Task: estimate the transition-state theory on rev-vdW-DF2//r2SCAN+rVV10 result for RuO4 adsorbed on low-cristobalite SiO₂(101) carrying 4.9 single (non-geminal) silanols per nm² (10 Pa gas pressure, 1.63 nm² cell) (remark: not checked against measurements).
Answer: log10 of the fractional coverage of physisorbed or chemisorbed intact molecules in equilibrium with the gas at 250 °C, not counting reactions -8.8